When NiRuZnGe (Pmmm) is calculated with DFT-r2SCAN, the shortest Ni–Zn bond length is 2.53 Å and the shortest Ru–Ge bond length is 2.53 Å.

When LaAu3Al4 (P4/mmm) is calculated with DFT-r2SCAN, the shortest Au–Al bond length is 2.59 Å and the shortest La–Au bond length is 3.34 Å.

We ran DFT-r2SCAN on NaTbSi2O6 (P-1) and found that its shortest Si–O bond length is 1.59 Å, its shortest Tb–O bond length is 2.22 Å and its shortest Na–O bond length is 2.28 Å.

We ran DFT-r2SCAN on CaBi2NpO8 (Cmmm) and found that its shortest Np–O bond length is 2.02 Å, its shortest Bi–O bond length is 2.17 Å and its shortest Ca–O bond length is 2.30 Å.